compound	space group	case	method	remark	result
In5GaPAs5	Cm, no. 8	-	SevenNet-l3i5 (machine-learned potential)	-	atomic volume 28.1 Å3/atom
AuPdSn2	P-3m1	-	r2SCAN+SOC	doubtful: it includes the strain energy of another functional's geometry	formation energy per atom -0.32 eV atom⁻¹
Zn3CdO4	Pm-3m, no. 221	-	SevenNet-l3i5 (machine-learned potential)	-	atomic volume 11.2 Å3/atom
Mg2Ag5	C2/m, no. 12	(001) surface plane, 19.8 Å thick film	EAM (force field)	-	surface energy σ 0.91 J/m^2
NbRu2Al	P4/mmm, no. 123	(110) surface plane, 4.4 Å thick film	DFT-LDA	-	theoretical band gap 0.00 eV
ThTiB4	Cmmm	-	r2SCAN meta-GGA	-	lattice parameter along the a axis 7.592 Å; lattice constant b 9.723 Å; unit-cell parameter c 3.715 Å
PbHCl	P63/mmc, no. 194	(11-20) surface plane, 3.9 Å thick film	PET-MAD-S 1.6 (machine-learned potential)	-	surface energy σ 0.19 J/m^2
SrCuO2	Cmcm, no. 63	P substitutional on O (3-fold site), 6.25% P doping	GGA-PBE	-	lattice parameter along the a axis 3.706 Å; lattice constant b 16.45 Å; unit-cell parameter c 3.984 Å; mean dopant–neighbour distance over the 3 closest atoms 2.214 Å; relative variation of the volume per atom 2.222 %
CoNi4Al5	P4/mmm, no. 123	-	GGA-PBEsol	-	elastic modulus C33 217.7 GPa; elastic modulus C44 130.3 GPa; Poisson's ratio (Voigt–Reuss–Hill average) 0.311; longitudinal wave velocity of the polycrystalline aggregate 6.757 km s⁻¹; S-wave velocity of the polycrystalline material 3.540 km s⁻¹; Θ_D (elastic) 520.2 K
Al2PAs	P-4m2	O substituting for P, 1 in 8	GGA-PBE	doubtful: the moment doesn't fit the electron count, so bands are partly filled on this k-mesh	net μ_spin per cell 0.848 μ_B; largest single-site spin moment (m_max) 0.028 μ_B
Janus SnSSe	P3m1	sheet, 4 layers	PBE+D3(BJ)	-	cleavage energy E_cl 0.37 J/m^2
MgCu2-type ScNi2	-	neutral N interstitial, cell size N_atoms = 24	DFT-LDA	-	density of states within about 0.4 eV of the Fermi energy 0.688 states/eV per atom
Ru3Ir	Imm2, no. 44	-	PET-OMAD-S (machine-learned potential)	-	formation energy per atom -0.03 eV atom⁻¹
RuNiGe4	R-3m	-	vdW-DF-C09	-	density of states within about 0.4 eV of the Fermi energy 0.458 states/eV per atom
Cd8SeSTe6	Cm, no. 8	-	PET-OMAD-S (machine-learned potential)	-	S-wave velocity of the polycrystalline material 1.532 km s⁻¹; Θ_D (elastic) 161.4 K
NbMn2Al	Fm-3m, no. 225	(110) surface plane, 4.2 Å thick film	GGA-PBE	-	surface energy σ 2.16 J/m^2
TaWMoN3	R3, no. 146	Nb substitutional on W, +0.75% biaxial strain in the (0001) plane, 1/4 doping	GGA-PBEsol	doubtful: it includes the strain energy of another functional's geometry	substitution energy E_sub -2.26 eV
MgSiTe3	R3m, no. 160	atomically thin sheet, 1-layer-thick film	rVV10	-	cleavage energy E_cl 0.39 J/m^2
GeSnSi2O8	P3, no. 143	-	LAK	doubtful: it includes the strain energy of another functional's geometry	energy of mixing ΔE_mix (reference states: GeSi3O8 and GeSn3O8, both in space group P3) 5.321 meV/atom
Sr3CrN3	P63/m, no. 176	(0001) surface plane, 7.9 Å thick film	r2SCAN meta-GGA	doubtful	electron work function 2.53 eV
MnFe2Ni3	Pmmm, no. 47	-	GGA-PBEsol	-	lattice parameter along the a axis 2.465 Å; lattice constant b 3.534 Å; unit-cell parameter c 7.417 Å; volumetric mass density 8.807 g cm⁻³; ⟨d_NN⟩ 2.455 Å; minimum nearest-neighbour distance 2.435 Å
HfZrS4	C2/m, no. 12	atomically thin sheet, 3-layer stack	r2SCAN+D3(BJ)	-	conduction band minimum below the vacuum level 5.27 eV
NaKHCl	I-4m2, no. 119	-	HSE06 hybrid DFT	doubtful: it includes the strain energy of another functional's geometry	energy of mixing ΔE_mix (reference states: NaKCl2 and NaKH2, both in space group P4/mmm) 28.97 meV/atom
Al4InGaSe6	-	sheet	r2SCAN meta-GGA	-	formation energy per atom -0.79 eV atom⁻¹